Task: estimate the PET-OMat-S (machine-learned potential) result for an As atom occupying a Te lattice site (As_{Te}) (site 1 of 6) in a sheet of BiSb3Te6 (1 in 12).
Answer: substitution energy 0.83 eV

Task: estimate the r²SCAN result for ordered Ge0.5Sn0.5S0.5Se0.5 (R3m).
Answer: lattice constant a 3.976 Å, lattice constant c 21.74 Å, density 5.061 g/cm³, mean distance to the nearest neighbour 2.670 Å and shortest distance between two atoms 2.650 Å

Q: What does GGA-PBEsol give for a (100) slab of stishovite (SiO2) (P42/mnm) (10.5 Å film)?
A: The ionization energy is 8.62 eV.
In the lab, SiO2 (amorphous) shows an ionisation energy of 9.4 eV.

Q: What does r²SCAN give for the (010) surface of W3MoSi8 (Cmmm) (11.8 Å film) (remark: doubtful: it includes the strain energy of another functional's geometry)?
A: The surface energy is 2.60 J/m2.